Calculated properties

formula	symmetry	case	method	remark	result
Fe₃IrN	No. 221	-	DFT (PBEsol)	doubtful: two programs disagree under PBEsol	density of states within about 0.4 eV of the Fermi level 1.090 states/eV per atom
Mg₃IrNi₂In₃	No. 189	-	r2SCAN meta-GGA	-	volume 17.0 Å³ per atom
Mg₂CdZnSe₃S	No. 38	-	OFR2	-	mean electron mass 0.17 electron masses
La₂YGe	No. 123	-	PET-OMAD-S (machine-learned potential)	-	elastic constant C44 32.43 GPa; Poisson's ratio (Hill average) 0.244; longitudinal speed of sound in a polycrystal 3.573 km/s; transverse speed of sound in a polycrystal 2.080 km/s; elastic Debye temperature 230.9 K
Li4BaBi2	R-3m	-	MVS	-	computed smallest direct gap 1.822 eV
Cu3Au-type PtCu₃	-	+1.2% biaxial strain in the (001) plane	r2SCAN meta-GGA	without LO-TO splitting	top optical phonon 233 cm⁻¹
CsBeP	No. 129	-	r2SCAN meta-GGA	-	lowest optical phonon at the zone centre (negative if imaginary) 55.35 cm⁻¹; mean lattice thermal conductivity at 300 K 6.113 W/(m K); lattice thermal conductivity across the c axis at 300 K 9.020 W/(m K); lattice thermal conductivity along the c axis at 300 K 0.299 W/(m K); mean lattice thermal conductivity at 300 K with a single isotope of each element 6.113 W/(m K)
Al4NP2Sb	P-4m2	+1.6% biaxial strain in the (110) plane, other dimensions held	HSE06 hybrid DFT	-	computed smallest direct gap 0.768 eV; energy relative to the unstrained cell 6.185 meV/atom; mean in-plane stress, positive in tension 3.159 GPa
GaAl5PAs5	P3m1	-2.4% biaxial strain in the (0001) plane	r2SCAN meta-GGA	-	lattice constant a 3.884 Å; lattice constant c 19.86 Å; density 3.905 g/cm³; mean distance to the nearest neighbour 2.402 Å; shortest distance from P to its first shell of neighbours 2.376 Å; longest distance from P to its first shell of neighbours 2.378 Å
BeMg₃SeTe₂S	No. 8	-	PET-OMat-S (machine-learned potential)	-	highest zone-centre vibration of the computed cell 430.4 cm⁻¹
ordered Si₀.₅Ge₀.₅	No. 156	-	r2SCAN meta-GGA	-	lowest optical phonon at the zone centre (negative if imaginary) 61.88 cm⁻¹
TaVB₄	No. 71	-	PET-OMat-S (machine-learned potential)	-	shear modulus (Hill average) 214.3 GPa; Young's modulus (Hill average) 508.1 GPa; Poisson's ratio (Hill average) 0.185; longitudinal speed of sound in a polycrystal 7.930 km/s; transverse speed of sound in a polycrystal 4.929 km/s; elastic Debye temperature 788.6 K
Ba₂SrCdS₄	No. 65	-	DFT-LDA	doubtful	hole mass (harmonic mean over directions) 0.455 m_e
Sr₂Ca₂IBr₇	No. 8	-	r2SCAN+D3(BJ)	-	energy of formation -2.48 eV per atom
NaGaAs	No. 12	-3% biaxial strain in the (001) plane, other dimensions held	BEEF-vdW	doubtful: the pseudopotential, basis or grid may have caused an error	lowest optical phonon at the zone centre (negative if imaginary) 30.95 cm⁻¹
InGa₃P₂As₂	No. 160	+3.38% shear strain between [0001] and [1-100]	MACE-MPA-0 (machine-learned potential)	without LO-TO splitting	top optical phonon 342 cm⁻¹